linear response in PBEsol predicts that Sr$_2$Hg (I4/mmm, #139) has a total EPC strength of 0.24.
linear response in r²SCAN predicts that CaRu$_2$Si$_2$ (I4/mmm, #139) has a total EPC strength of 0.16.
linear response in r²SCAN predicts that LaPdSn$_3$ (I4mm, #107) has a total EPC strength of 0.33.
linear response in PBEsol gives TlInPb$_2$ (R$\bar{3}$m, #166) a total EPC strength of 0.98.
linear response in PBEsol predicts that rocksalt ThN (Fm$\bar{3}$m, #225) has a total EPC strength of 0.46.
linear response in PBEsol predicts that CaLaSi$_4$ (P6/mmm, #191) has a total EPC strength of 0.71.
linear response in PBEsol gives Ra$_3$Pd$_2$PtHg$_3$ (P$\bar{6}$2m, #189) a total EPC strength of 0.34.
linear response in PBEsol predicts that TlIn$_2$Bi$_2$ (P$\bar{3}$m1, #164) has a total EPC strength of 0.77.
linear response in PBEsol gives C11b NbSi$_2$ a total EPC strength of 0.32.
linear response in PBEsol gives SrHg3 (P63/mmc) a total EPC strength of 1.07.
linear response in PBEsol gives YCo2B2 (I4/mmm) a total EPC strength of 0.21.
linear response in PBEsol gives RaSr$_2$Ca (P4/mmm, #123) a total EPC strength of 0.19.
linear response in PBEsol predicts that Hf2TcH (I-4m2) has a total EPC strength of 0.46.
linear response in PBEsol predicts that CuZnSe2 (I-42d) has a total EPC strength of 0.44.
linear response in PBEsol predicts that Ag$_2$TlSb (P$\bar{6}$m2, #187) has a total EPC strength of 0.57.
linear response in PBEsol gives LuScS2 (P63/mmc) a total EPC strength of 0.24.
linear response in PBEsol predicts that LaThBeSi3 (Pmm2) has a total EPC strength of 0.32.
linear response in PBEsol gives La$_3$GaO (Pm$\bar{3}$m, #221) a total EPC strength of 0.38.
linear response in PBEsol gives Heusler Cu$_2$ZrAl a total EPC strength of 0.38.
linear response in r²SCAN predicts that ReTc2C (P-6m2) has a total EPC strength of 0.43.
linear response in PBEsol predicts that CaAlSi (P6$_3$/mmc, #194) has a total EPC strength of 0.69.
linear response in PBEsol predicts that antifluorite Ir$_2$P has a total EPC strength of 0.25.
linear response in PBEsol gives Ag$_4$AlO$_2$ (R$\bar{3}$m, #166) a total EPC strength of 0.11.
linear response in PBEsol predicts that Li$_3$Sc$_3$Ge$_2$As (P$\bar{6}$2m, #189) has a total EPC strength of 0.77.
linear response in PBEsol gives CuSe2 (Pa-3) a total EPC strength of 0.67.
linear response in PBEsol gives C15 ZrW$_2$ a total EPC strength of 0.22.
linear response in PBEsol gives LaCoC2 (Amm2) a total EPC strength of 0.25.
linear response in r²SCAN gives Ti2Cu2SiP (Pmc21) a total EPC strength of 0.29.
linear response in PBEsol gives BaLaIn$_2$ (Cmmm, #65) a total EPC strength of 0.59.
linear response in PBEsol gives BaMo$_2$P$_2$ (Immm, #71) a total EPC strength of 0.28.
linear response in PBEsol gives Pt$_2$ZnGe$_3$ (P$\bar{4}$m2, #115) a total EPC strength of 0.47.
linear response in PBEsol gives NaLi$_2$ (Fd$\bar{3}$m, #227) a total EPC strength of 0.24.